First-principles data

* Ga<sub>2</sub>AlAs<sub>3</sub> (space group P3m1), on the lattice of Ga2AlP3: HSE06@PBE calculated electronic band gap 1.74 eV
* BST50 (space group Amm2), +4.5% biaxial strain in the (001) plane: GLLB-SC calculated electronic band gap 4.11 eV; vs observed: Ba0.5Sr0.5TiO3 (alloy, Pm-3m): optical gap 3.2 eV (film, spin-coated at 8000 rpm on Si, annealed at 850 C, Tauc plot from reflectance)
* Bi<sub>3</sub>GaSe<sub>3</sub>Te<sub>3</sub>, nanosheet: HSE06 hybrid DFT calculated electronic band gap 1.02 eV
* NbTi3Si2Ge2 (space group Pmmm), -1.5% uniaxial strain along [001]: DFT (PBE) calculated electronic band gap 0.00 eV
* lithium gallate (space group P6<sub>3</sub>/mmc): vdW-DF-cx calculated electronic band gap 2.59 eV; vs observed: LiGaO2 (Pna21): band gap 5.2 eV
* NbWMo<sub>2</sub>S<sub>8</sub> (space group Imm2), -0.5% biaxial strain in the (010) plane: GFN1-xTB (tight binding) (remark: doubtful: it relaxed to a cell whose proportions differ from the given one's by over 8%) calculated electronic band gap 0.00 eV
* Ag<sub>3</sub>Zn (space group R-3m): MS2 calculated electronic band gap 0.00 eV
* Ca<sub>2</sub>OCl<sub>2</sub> (space group Cmmm): DFT-LDA calculated electronic band gap 3.36 eV
* Sc<sub>4</sub>O<sub>3</sub>S<sub>3</sub> (space group P2/m), at 16 GPa: HSE06 hybrid DFT (remark: doubtful: the result may owe much to the strain of another method's geometry) calculated electronic band gap 0.00 eV
* AlB<sub>3</sub>N<sub>4</sub> (space group Imm2), at 4 GPa: HSE06@PBE calculated electronic band gap 3.42 eV
* anatase-type zirconia (space group I4<sub>1</sub>/amd): HSE06 hybrid DFT calculated electronic band gap 5.60 eV; vs observed: ZrO2 (phase not stated): band gap 6.0 eV (298 K)
* ZnFeO2 (space group P4/mmm): HSEsol calculated electronic band gap 0.00 eV